At the r2SCAN+rVV10 level, RuPt (P4/mmm, #123) (remark: doubtful) shows an energy of mixing from Pt and Ru in the Fm-3m structure of 19.61 meV/atom.